compound, space group, case, functional, result, experiment
La2Cu2O5 (lanthanum copper oxide), "P2/c, no. 13", -, r²SCAN, density 6.85 g/cm³; energy above competing phases 67 meV/atom; cohesive energy 5.65 eV/atom, -
AuI2 (gold iodide), "C2/c, no. 15", -, r²SCAN, density 5.89 g/cm³; energy above competing phases 14 meV/atom; cohesive energy 2.05 eV/atom, -
ThOF2, P63/mmc, -, GGA-PBE, density 8.98 g/cm³; energy above competing phases 60 meV/atom; cohesive energy 6.91 eV/atom, ThOF2 (phase not stated): density 9.1 g/cm³
intermetallic YPt4Al, "Pmma, no. 51", -, r²SCAN, density 14.16 g/cm³; energy above competing phases 23 meV/atom; cohesive energy 6.16 eV/atom; states at Fermi level 0.28 per eV per atom, -
FeScF6, Fm-3m, -, r²SCAN, density 2.91 g/cm³; energy above competing phases 17 meV/atom; cohesive energy 5.17 eV/atom, -
Ni6Ge2As, P-62m, no spin, r²SCAN, density 8.83 g/cm³; cohesive energy 4.53 eV/atom; states at Fermi level 0.22 per eV per atom, -
gamma-LiFeO2, -, -, r2SCAN+U, density 4.40 g/cm³; energy above competing phases -60 meV/atom, "LiFeO2 (cubic, Fm-3m): density 4.368 g/cm³ (single crystal)"
PbBiO2Br, "P4/nmm, no. 129", -, r2SCAN+rVV10, density 8.53 g/cm³; cohesive energy 3.86 eV/atom; states at Fermi level 0.102 per eV per atom, -
NaIrO3 (sodium iridium oxide), "Cmcm, no. 63", -, r²SCAN, density 7.84 g/cm³; energy above competing phases -11 meV/atom; cohesive energy 4.53 eV/atom, -
Cu3ScGeSe4, P-43m, -, r²SCAN, density 4.98 g/cm³; cohesive energy 3.79 eV/atom, -
beta-ZrNBr, -, -, r2SCAN+rVV10, density 5.47 g/cm³; energy above competing phases -189 meV/atom; cohesive energy 6.03 eV/atom, -
V2FeB7, R-3m, -, r²SCAN, density 5.10 g/cm³; energy above competing phases 26 meV/atom; cohesive energy 6.23 eV/atom; states at Fermi level 0.28 per eV per atom, -
LaIrB (lanthanum iridium boride), "P4/nmm, no. 129", non-spin-polarized, GGA-PBE, density 9.29 g/cm³; cohesive energy 6.47 eV/atom; states at Fermi level 0.80 per eV per atom, -
Na2RuSbO6, "R-3, no. 148", -, r²SCAN, density 4.80 g/cm³; energy above competing phases 1 meV/atom; cohesive energy 4.40 eV/atom, -
Li6CoAl3, P4/mmm, -, GGA-PBE, density 1.86 g/cm³; energy above competing phases 46 meV/atom; cohesive energy 2.67 eV/atom; states at Fermi level 0.44 per eV per atom, -
Ba2Fe2OS2F2, "I4/mmm, no. 139", -, r²SCAN, density 5.17 g/cm³, -
Ba3Ni2FeO8 (barium nickel iron oxide), "P2_1/m, no. 11", -, r2SCAN+U, density 6.12 g/cm³; energy above competing phases 79 meV/atom; states at Fermi level 0.05 per eV per atom, -
LiZnIn2P3 (lithium zinc indium phosphide), "I-4m2, no. 119", -, r²SCAN, density 4.39 g/cm³; energy above competing phases 36 meV/atom; cohesive energy 3.03 eV/atom, -
Mn2VSbO6, "P1, no. 1", -, r2SCAN+U, density 5.47 g/cm³, -
LiSbO3, "R3c, no. 161", -, r²SCAN, density 5.74 g/cm³; energy above competing phases 20 meV/atom; cohesive energy 4.36 eV/atom, -
Co2RhCl6 (cobalt rhodium chloride), "Pnnm, no. 58", -, r²SCAN, density 3.96 g/cm³; energy above competing phases 94 meV/atom; cohesive energy 3.37 eV/atom, -
Co2O(AsO4), C2/c, -, r2SCAN+U, density 4.87 g/cm³; energy above competing phases 56 meV/atom, -
Nb2PSe2, "R-3m, no. 166", -, GGA-PBE, density 5.53 g/cm³; energy above competing phases 92 meV/atom; cohesive energy 5.38 eV/atom; states at Fermi level 0.58 per eV per atom, -
Cs2NaMnBr6 (cesium sodium manganese bromide), "I4/mmm, no. 139", -, r2SCAN+U, density 4.12 g/cm³; energy above competing phases 34 meV/atom; states at Fermi level 0.07 per eV per atom, -